1. Mo (Im-3m, no. 229), ordered alloy with Si substituting for 1 of 16 Mo atoms, uncharged Mo15Si ordered cell, symmetry Pm-3m: DFT (PBEsol) average lattice parameter a referred to the host unit cell 3.117 angstrom
2. W (Im-3m), ordered alloy with Au on 1 of 16 W sites, neutral W15Au cell of symmetry Pm-3m: DFT (PBEsol) average lattice parameter a referred to the host unit cell 3.161 angstrom
3. Ru (P63/mmc, no. 194), ordered alloy with As substituting for 1 of 16 Ru atoms, charge-neutral Ru15As cell with P-6m2 symmetry: RPBE average lattice parameter a referred to the host unit cell 2.741 angstrom, c_avg (host-cell basis) 4.320 angstrom